Calculated properties

compound  symmetry  case  theory  remark  formation energy [eV]
CdS2Se2Zn3  No. 6  neutral S on the Cd site (S_Cd), 32-site supercell, all Δμ = 0 relative to the elemental phases  r2SCAN+D3(BJ)-ATM  -  3.60
La2Rh3PtP4  C222  neutral La vacancy, 30-atom cell, from the pure elements  r²SCAN  -  5.14
orthorhombic barium plumbate  -  neutral Cu interstitial (Cu_i), 30-site supercell, all Δμ = 0 relative to the elemental phases  BEEF-vdW  doubtful: it includes the strain energy of another functional's geometry  2.29
AgSc2Si2  No. 127  neutral Xe interstitial (Xe_i), 30-site supercell, all Δμ = 0 relative to the elemental phases  GGA-PBEsol  -  6.03
Al6Co2Rh3Ru  No. 123  neutral Rh monovacancy (V_Rh) (next to 8 Al, 2 Co and 4 Rh), 48-site supercell, all Δμ = 0 relative to the elemental phases  r²SCAN  -  2.60
MgS2Se2Zn3  No. 160  neutral Se on the S site (Se_S) (next to 1 Mg and 3 Zn), 32-site supercell, all Δμ = 0 relative to the elemental phases  r²SCAN  -  0.24
Mn3O7Zn  No. 148  neutral Mn on the Zn site (Mn_Zn), 44-site supercell, all Δμ = 0 relative to the elemental phases  HSE  not the ground state; doubtful: it includes the strain energy of another functional's geometry  -0.79
Ag3Mg4Rh2  No. 164  neutral Ag on the Rh site (Ag_Rh), 36-site supercell, all Δμ = 0 relative to the elemental phases  GGA-PBEsol  -  0.40
AsIn6Sb5  No. 5  neutral Sb monovacancy (V_Sb) (site 2 of 5), 36-site supercell, all Δμ = 0 relative to the elemental phases  r²SCAN  -  2.53
BiInMg14  No. 123  neutral In on the Mg site (In_Mg) (site 3 of 5), 32-site supercell, all Δμ = 0 relative to the elemental phases  SOGGA  -  0.01
Ag2CaGa2  No. 129  neutral N interstitial (N_i), 30-site supercell, all Δμ = 0 relative to the elemental phases  PET-MAD-S 1.6 (machine-learned potential)  -  0.42
Mg3Pd12Al  P4/mmm  neutral Pd vacancy (site 5 of 5), 32-atom cell, from the pure elements  r²SCAN  -  1.13
Zr3Pt4Si4  Immm  neutral Pt interstitial, 33-atom cell, from the pure elements  PET-MAD-S 1.6 (machine-learned potential)  -  1.78
CdPbS2  No. 1  neutral Pb monovacancy (V_Pb) (site 3 of 3), 24-site supercell, all Δμ = 0 relative to the elemental phases  GGA-PBEsol  -  2.14
Sn5HgSe6  C2/m  neutral Sn vacancy (site 3 of 3), 36-atom cell, from the pure elements  GGA-PBEsol  -  0.74
Al2In2PSb3  No. 6  neutral Sb monovacancy (V_Sb) (site 1 of 3), 32-site supercell, all Δμ = 0 relative to the elemental phases  LDA  doubtful: it includes the strain energy of another functional's geometry  1.63
Zn4SnGeO8  C2/m  neutral O vacancy (next to 1 Ge and 3 Zn), 28-atom cell, from the pure elements  r2SCAN+D3(BJ)-ATM  -  4.61
CdO8Sn7  No. 38  neutral Sn monovacancy (V_Sn) (site 5 of 5), 32-site supercell, all Δμ = 0 relative to the elemental phases  MACE-MPA-0+D3(BJ) (machine-learned potential)  -  3.38
SeTe3Zn4  No. 215  neutral Te on the Se site (Te_Se), 32-site supercell, all Δμ = 0 relative to the elemental phases  r²SCAN  -  0.43
AgAl6Cu  No. 225  neutral O interstitial (O_i), 32-site supercell, all Δμ = 0 relative to the elemental phases  HSE  doubtful: it includes the strain energy of another functional's geometry  -3.32
GaSi2Ti5  No. 140  neutral Ti monovacancy (V_Ti) (14-fold site), 32-site supercell, all Δμ = 0 relative to the elemental phases  SevenNet-0 (machine-learned potential)  -  2.47
B4GaP5  No. 44  neutral B monovacancy (V_B) (site 2 of 2), 30-site supercell, all Δμ = 0 relative to the elemental phases  r2SCAN+D3(BJ)  -  4.00
Ge3Pb  No. 115  neutral Pb self-interstitial (Pb_i), 32-site supercell, μ_Ge at the Ge-rich limit  LAK  doubtful: it includes the strain energy of another functional's geometry  3.09
NbO4Ta  No. 80  neutral O monovacancy (V_O) (site 4 of 4), 24-site supercell, all Δμ = 0 relative to the elemental phases  GGA-PBEsol  -  6.01